First-principles data

DFT (PBEsol) run on InAl4As4Sb [R3m] finished: formation energy = -0.30 eV per atom
r2SCAN meta-GGA run on GeNb4Si3W2 [Amm2] finished: formation energy = -0.46 eV per atom
r²SCAN+SOC run on AsRhTi [P-62m] (remark: doubtful: it includes the strain energy of another functional's geometry) finished: formation energy = -0.92 eV per atom
HSE06 hybrid DFT run on BaHfSe3 [Cmcm] finished: formation energy = -1.78 eV per atom
mBEEF run on C5Nb4 [I4/m] (remark: doubtful: it includes the strain energy of another functional's geometry) finished: formation energy = -0.06 eV per atom
r2SCAN meta-GGA run on Hf2CoAu [P21/m] finished: formation energy = -0.41 eV per atom
PET-OMat-S+D3(BJ) (machine-learned potential) run on Ga2In3P5 [C2] finished: formation energy = -0.27 eV per atom
DFT (PBEsol) run on Ag6AsPSe8 [Pm] finished: formation energy = -0.05 eV per atom
PET-OMat-S (machine-learned potential) run on HfTe [P-6m2] finished: formation energy = -0.67 eV per atom
DFT (PBEsol) run on AgCa2Pd2 [Immm] finished: formation energy = -0.57 eV per atom
BEEF-vdW run on CoIn2Zr6 [P-62m] finished: formation energy = -0.24 eV per atom
DFT (PBEsol) run on Co2Cu3Ni6Ru4 [C2/m] finished: formation energy = 0.07 eV per atom
DFT (PBEsol) run on O12ReU3 [Im-3m] finished: formation energy = -2.63 eV per atom
rev-vdW-DF2 run on LaRh6Sn4 [P-6m2] (remark: doubtful: it includes the strain energy of another functional's geometry) finished: formation energy = -0.36 eV per atom
DFT-LDA run on CoGe3NiPd2Zr2 [Amm2] (remark: doubtful: it includes the strain energy of another functional's geometry) finished: formation energy = -0.64 eV per atom
N12 run on Al2C2MoNb3 [P3m1] (remark: doubtful: it includes the strain energy of another functional's geometry) finished: formation energy = -0.53 eV per atom
DFT (PBEsol) run on Mn4Nb5Ru [P4/mmm] finished: formation energy = -0.16 eV per atom
DFT (PBEsol) run on CdHg2Te4Zn [Cm] finished: formation energy = -0.23 eV per atom
HSE06 hybrid DFT run on GaI5Na4 [C2/m] finished: formation energy = -1.26 eV per atom
HSE06 hybrid DFT run on CrGe2 [Pnma] (remark: doubtful: it includes the strain energy of another functional's geometry) finished: formation energy = 0.34 eV per atom
HSE06 hybrid DFT run on Ag4AuCuN2Te8 [P-4] finished: formation energy = 0.34 eV per atom
SevenNet-0 (machine-learned potential) run on RuSiTi [P-62m] finished: formation energy = -0.88 eV per atom
SCAN run on Al3In3NP5 [P3m1] finished: formation energy = -0.42 eV per atom
DFT (PBEsol) run on LaIr2Ge [I41/amd] finished: formation energy = -0.75 eV per atom